DFT results

GaAl3As3Sb (space group P3m1), (0001) in-plane biaxial strain of -1.2% | HSE06 | calculated E_g^dir: 0.954 eV | total energy per atom referenced to zero strain: 3.508 meV/atom | avg. in-plane stress (+ = tension): -1.950 GPa
SnSi5 (space group Cmc21) | HSEsol | calculated E_g^dir: 0.831 eV
ordered Ge0.25Si0.75 (space group Pmmn), (001) in-plane biaxial strain of +3% | r2SCAN | calculated E_g^dir: 0.498 eV
In2GaN3 (space group P-3m1), +2% biaxial strain parallel to (0001), zero out-of-plane strain | GLLB-SC | calculated E_g^dir: 0.827 eV